First-principles data

When adsorbed H2O on clean Pnma NiSi(010), with b the shortest cell edge (coverage 0.89 per nm², intact) is calculated with vdW-DF2 (remark: not checked against measurements; the thin slab distorts; the surface is metastable, as it has a lower form), the adsorption energy, defined as E(adsorbate/surface) − E(surface) − E(free adsorbate) is -0.28 eV.
We ran rev-vdW-DF2 on H2 on Ru(0001) precovered with 1.3 ethylbenzene molecules per nm² (1.59 nm² cell, PhEt: ethylbenzene) (remark: this method missed its lab check on clean surfaces) and found that its energy of adsorption (negative = exothermic) is -0.49 eV.
We ran RPBE//rev-vdW-DF2 on HCN on Co/Si-terminated CoSi(100) (remark: the same calculation in rev-vdW-DF2 missed its lab check) and found that its energy of adsorption (negative = exothermic) is -0.67 eV and its formation energy referenced to gas-phase CH4, NH3 and H2 is 2.53 eV.
We ran rev-vdW-DF2//r2SCAN+rVV10 on pyridine adsorbed on fluorinated α-Al2O3(0001), with 15.3 bridging F per nm² (coverage 0.73 per nm², intact) (remark: not checked against measurements) and found that its adsorption energy, defined as E(adsorbate/surface) − E(surface) − E(free adsorbate) is -0.33 eV.
We ran ωB97M-V//r2SCAN+rVV10 on B2H6 adsorbed on bare InP(110) (coverage 0.68 per nm², intact) (remark: the same calculation in r2SCAN+rVV10 missed its lab check) and found that its adsorption energy, defined as E(adsorbate/surface) − E(surface) − E(free adsorbate) is -0.41 eV.
When Sn(NMe2)4 adsorbed on bare MgO(100) (coverage 0.71 per nm², intact) is calculated with rev-vdW-DF2//r2SCAN+rVV10 (remark: not checked against measurements), the adsorption energy, defined as E(adsorbate/surface) − E(surface) − E(free adsorbate) is -1.41 eV.
When H2O adsorbed on Mo(110), with half a layer of O in threefold hollows (2×1) (coverage 0.89 per nm², intact) is calculated with RPA@PBEsol//r2SCAN+rVV10 (remark: not checked against measurements), the adsorption energy, defined as E(adsorbate/surface) − E(surface) − E(free adsorbate) is -0.59 eV.
We ran r2SCAN+rVV10 on MoO2Cl2 adsorbed on hydroxylated monoclinic HfO2(001) with 7.6 × 10¹⁴ bridging OH per cm² (coverage 0.95 per nm², intact) (remark: not checked against measurements) and found that its adsorption energy, defined as E(adsorbate/surface) − E(surface) − E(free adsorbate) is -2.10 eV.
We ran RPBE//rev-vdW-DF2 on SiH3N(C(CH3)(NCH3))(CH3) adsorbed on Si-terminated MnP-type RhSi(011) (axes b < a < c) (remark: the same calculation in rev-vdW-DF2 missed its lab check; some starts fell apart, so it may be short-lived) and found that its energy of adsorption (negative = exothermic) is -0.13 eV and its ΔEf [CH4(g)/NH3(g)/SiH4(g)/H2(g) reference] is 5.14 eV.
When CH3CCH on Al/Ir-terminated IrAl(110) is calculated with rev-vdW-DF2 (remark: this method missed its lab check), the energy of adsorption (negative = exothermic) is -2.69 eV and the reaction energy of formation from gaseous CH4 and gaseous H2 is 2.15 eV.
When cyclo[C(CH2)CHCHCHCH] adsorbed on Al/Sc-terminated Al3Sc(111) precovered with 12.1 N per nm² (1.16 nm² cell) is calculated with optB88-vdW//rev-vdW-DF2 (remark: the same calculation in rev-vdW-DF2 missed its lab check on clean surfaces; the surface itself rearranges; the layer rearranges into a lower form than its reference; the layer has a lower arrangement that the search missed; may include a further rebuilding of the surface), the energy of adsorption (negative = exothermic) is -3.47 eV and the ΔE_ads relative to the clean surface (positive = weaker adsorption) is -1.02 eV.
When Ir(MeCp)(chd) adsorbed on Ir(111) precovered with 3.7 NH per nm² (1.61 nm² cell, chd: 1,3-cyclohexadiene) is calculated with rev-vdW-DF2 (remark: this method missed its lab check on clean surfaces; the search may have missed a lower arrangement of the layer), the energy of adsorption (negative = exothermic) is -0.94 eV.
When adsorbed cyclo[C(CH2CH3)(SiI3)CHCHCHCH] on the Ru/Si-terminated CsCl-type RuSi(110) surface is calculated with r2SCAN+rVV10//rev-vdW-DF2 (remark: the same calculation in rev-vdW-DF2 missed its lab check), the energy of adsorption (negative = exothermic) is -1.53 eV and the ΔEf [CH4(g)/SiH4(g)/HI(g)/H2(g) reference] is 4.34 eV.
We ran ωB97M-V//r2SCAN+rVV10 on MeSH adsorbed on α-cristobalite SiO2(101) with 4.9 single silanols per nm² (coverage 0.61 per nm², intact) (remark: the same calculation in r2SCAN+rVV10 missed its lab check) and found that its adsorption energy, defined as E(adsorbate/surface) − E(surface) − E(free adsorbate) is -0.51 eV.
We ran r2SCAN+rVV10 on adsorbed Si2Cl6 on amorphous InGaZnO4 at an OH coverage of 6.9 groups per nm² (coverage 0.86 per nm², intact) (remark: not checked against measurements; one small patch, and a learned potential made the glass; the surface is metastable, as it has a lower form; at best metastable, as a reacted form is lower in r2SCAN+rVV10; a bond of the surface opens) and found that its adsorption energy, defined as E(adsorbate/surface) − E(surface) − E(free adsorbate) is -1.66 eV.
When SiH4 adsorbed on hydroxylated bixbyite Y2O3(111), with 3.1 bridging OH per nm² (coverage 0.52 per nm², intact) is calculated with RPA+rSE@PBEsol//r2SCAN+rVV10 (remark: not checked against measurements), the adsorption energy, defined as E(adsorbate/surface) − E(surface) − E(free adsorbate) is -0.76 eV.
When HfCp(NMe2)3 adsorbed on diamond(100)-(2×1), with one H on each dimer atom (coverage 0.99 per nm², intact) is calculated with ωB97M-V//r2SCAN+rVV10 (remark: not checked against measurements), the adsorption energy, defined as E(adsorbate/surface) − E(surface) − E(free adsorbate) is -0.96 eV.
We ran rev-vdW-DF2//r2SCAN+rVV10 on AlMe3 adsorbed on amorphous Si2N2O with 1.7 NH2, 3.4 OH and 3.4 NH per nm² (coverage 0.85 per nm², intact) (remark: not checked against measurements; one small patch, and a learned potential made the glass; counts from the monomer, though the vapour can be largely dimers; the surface is metastable, as it has a lower form) and found that its adsorption energy, defined as E(adsorbate/surface) − E(surface) − E(free adsorbate) is -1.23 eV.
When H2S adsorbed on Ge(110), with one H on each top Ge atom (coverage 0.74 per nm², intact) is calculated with r2SCAN+rVV10 (remark: not checked against measurements), the adsorption energy, defined as E(adsorbate/surface) − E(surface) − E(free adsorbate) is -0.15 eV.
We ran r2SCAN+rVV10 on pyridine adsorbed on hydroxylated wurtzite ZnO(10-10), with 3.0 terminal OH, 3.0 bridging OH and 3.0 H2O per nm² (coverage 0.75 per nm², intact) (remark: not checked against measurements) and found that its adsorption energy, defined as E(adsorbate/surface) − E(surface) − E(free adsorbate) is -0.64 eV.
We ran RPBE//rev-vdW-DF2 on AlCl adsorbed on the Al-terminated RuAl(100) surface (remark: the same calculation in rev-vdW-DF2 missed its lab check) and found that its energy of adsorption (negative = exothermic) is -1.08 eV and its formation energy w.r.t. Al(s) + HCl(g) + H2(g) is -0.74 eV.
When iPrOH adsorbed on Co(0001), with a full layer of H in fcc hollows (coverage 1.19 per nm², intact) is calculated with vdW-DF2 (remark: not checked against measurements), the adsorption energy, defined as E(adsorbate/surface) − E(surface) − E(free adsorbate) is -0.32 eV.
We ran HSE06-D3//r2SCAN+rVV10 on Ti(NMe2)4 adsorbed on AlN(0001), with NH2 on three in four of the top Al atoms and NH3 on the rest (coverage 1.00 per nm², intact) (remark: not checked against measurements; the slab has an unscreened polarization field) and found that its adsorption energy, defined as E(adsorbate/surface) − E(surface) − E(free adsorbate) is -0.76 eV.
When the Si-terminated MoSi2(10-11) slab (hexagonal bulk structure) with CH3F adsorbed is calculated with optB88-vdW//rev-vdW-DF2 (remark: the same calculation in rev-vdW-DF2 missed its lab check), the energy of adsorption (negative = exothermic) is -0.28 eV and the formation energy referenced to gas-phase CH4, HF and H2 is 0.79 eV.